compound, symmetry, system, experimental value, theory, remark, result
α-LiGaO2, R-3m, -, "a = 2.911, c = 14.47 Å (α, trigonal); LiGaO2 (orthorhombic, class 2mm, Pna21): density 4.19 g/cm³", DFT-PBE, -, crystal density 4.930 g/cc; mean nearest-neighbour distance 2.058 Å; a 2.946 Å; c 14.61 Å; shortest Ga–X distance (X any atom) 2.023 Å
mercury zinc sulfide HgZn5S6, P3m1, -, -, PBEsol+U, -, calculated VBM–CBM gap 1.12 eV
β-Zr2N2S, -, pressurized to 4.5 GPa, -, DFT-PBEsol, -, calculated minimum direct band gap 1.587 eV
B3P2As, I-4m2, -, -, MACE-MPA-0+D3(BJ) (machine-learned potential), -, wavenumber of the lowest-lying optical phonon at the Brillouin zone centre (negative if imaginary) 192.9 1/cm
aluminum tantalum selenide AlTaSe4, P2/m, -, -, DFT-PBE, -, density of states N(E) averaged over approximately EF ± 0.2 eV 0.223 states/eV per atom
lithium gold fluoride LiAuF6, R-3, biaxially strained by +0.8% in the (0001) plane, -, SevenNet-0 (machine-learned potential), -, V/N 13.5 Å³/atom
SiGe5P8, Pm, -, -, LAK, doubtful: the gap is so narrow that the bands may be inverted, directional harmonic mean hole mass ⟨1/mh*⟩⁻¹ 0.655 m_e
TaMoCo4 intermetallic, F-43m, -, -, SevenNet-l3i5 (machine-learned potential), without LO-TO splitting, highest-frequency Γ mode without LO–TO splitting 359 1/cm
fluorite-type LuH2, Fm-3m, -, -, WC, -, "density of states N(E) averaged over approximately EF ± 0.2 eV 0.193 states/eV per atom; mean magnitude of the group velocity on the Fermi surface 7.167 10⁵ m/s; free-carrier plasma energy averaged over all directions 5.116 eV; product of resistivity and electron mean free path, averaged over directions 13.77 10⁻¹⁶ Ω m²"
Sc4AlGaN6, C2/m, +2.4% biaxial strain in the (001) plane, -, DFT-PBEsol, -, wavenumber of the lowest-lying optical phonon at the Brillouin zone centre (negative if imaginary) 12.58 1/cm; average electronic part of the relative permittivity 9.575; static refractive index n(0) averaged over directions 3.094
HfNb3WC5, R3m, -0.5% biaxial strain in the (0001) plane, -, DFT-PBEsol, -, out-of-plane strain normal to (0001) 0.361 %
hafnium zirconium niobium oxide HfZr2NbO8, P-4m2, -, -, PET-OMat-S (machine-learned potential), -, V/N 11.3 Å³/atom
aluminum chloride AlCl3, -, "isolated sheet, +3% in-plane biaxial strain", -, DFT-PBE, -, electron affinity (EA) 2.92 eV
NbO2, P42/mnm, on the lattice of TiO2, -, DFT-r2SCAN, -, density of states N(E) averaged over approximately EF ± 0.2 eV 0.582 states/eV per atom
AlCu intermetallic, P6_3/mmc, lattice parameters set to SnCu values, -, DFT-PBEsol, -, density of states N(E) averaged over approximately EF ± 0.2 eV 0.507 states/eV per atom; mean magnitude of the group velocity on the Fermi surface 8.958 10⁵ m/s
La2GeSiO7, Cm, -, -, WC, -, average electron effective mass 0.53 m_e
Sb6Se2Te7, C2/m, -, -, PET-OMat-S+D3(BJ) (machine-learned potential), -, V/N 30.6 Å³/atom
ordered CsCl0.25Br0.75, Cmmm, -, -, DFT-PBE, -, first-shell Cl bond distance (max.) 3.713 Å
bütschliite K2CaC2O6, -, biaxially strained by -0.5% in the (0001) plane, -, SCAN, doubtful, directional harmonic mean hole mass ⟨1/mh*⟩⁻¹ 2.235 m_e
gallium aluminum nitride Ga5AlN6, R3, -, -, DFT (LDA), -, average electron effective mass 0.21 m_e
scandium zinc aluminum carbide ScZnAlC2, P-4m2, pressurized to 4 GPa, -, DFT-HSE06, -, calculated minimum direct band gap 1.418 eV
NbMoCN, C2, biaxially strained by -1% in the (001) plane, -, rSCAN, -, calculated VBM–CBM gap 0.00 eV
bismuth gold copper sulfide Bi2AuCuS4, Pm, biaxially strained by -0.75% in the (001) plane, -, DFT (LDA), doubtful: the gap is so narrow that the bands may be crossed or inverted, calculated minimum direct band gap 0.179 eV
ordered GaSe0.5S0.5, P3m1, -, -, HSE06@PBE, -, calculated minimum direct band gap 1.898 eV